rev-vdW-DF2 run on manganese phosphorus trisulfide (C2/m, No. 12), free-standing 2D crystal, layer number N = 1 (remark: not the ground state) finished: cleaving energy = 0.29 J/m2
PBE run on ordered SnS1.5Se0.5 (R-3m, No. 166) finished: Voigt–Reuss–Hill shear modulus = 23.22 GPa, E_Hill = 57.13 GPa, second-order elastic constant C11 = 68.60 GPa, second-order elastic constant C12 = 19.08 GPa, second-order elastic constant C13 = 16.41 GPa, second-order elastic constant C33 = 76.75 GPa
r²SCAN run on m-lithium zirconate(010), 4.5 Å thick film (remark: doubtful: it includes the strain energy of another functional's geometry) finished: E_surf = 2.87 J/m2
GFN1-xTB (tight binding) run on Ga6N5As (P3m1, No. 156) finished: Voigt–Reuss–Hill shear modulus = 37.95 GPa, E_Hill = 98.96 GPa, second-order elastic constant C11 = 141.6 GPa, second-order elastic constant C12 = 54.78 GPa, second-order elastic constant C13 = 48.87 GPa, second-order elastic constant C33 = 169.9 GPa